First-principles data

PBE gives ruthenium aluminide (space group #166) (ε_biaxial = +1%, strain plane (111)) a density of states within about 0.4 eV of the Fermi level of 0.746 states/eV per atom.
r2SCAN+D3(BJ) predicts that a 2D form of cadmium chloride (space group #166) (layer count 2) has a mean distance to the nearest neighbour of 2.643 Å, a height between the outermost atoms of 8.779 Å and a mean spacing of the layers of 5.882 Å.
PBEsol+D3(BJ) predicts that a 2D form of BiSbSeTe2 (space group #12) (layer count 2) has an electron affinity of 4.48 eV.
PBE gives the (11-20) face of TiSiC2 (space group #156) (8.1-Å-thick slab) an ionization energy of 4.30 eV.
PBE gives the (001) face of rutile hafnium oxide (space group #136) (11.3-Å-thick slab) a surface energy of 1.88 J/m2.
PBEsol predicts that gallium substituting for germanium (GaGe) in AlKGeO4 (space group #159) (substituted fraction x = 1/6) has a calculated widest gap near the Fermi level of 3.718 eV and a calculated gap between filled and empty levels of 0.000 eV.
PBE predicts that a sheet of HfSnSe2Te2 (space group P2/m) (1 layer) has a work function of 5.62 eV.
r2SCAN predicts that the (100) surface of Pb2SnSeTe2 (space group Imm2) (6.7 Å film) has a mean distance to the nearest neighbour of 3.008 Å, a distance between the film's outermost nuclei of 4.580 Å and a shortest distance between two atoms of 2.786 Å.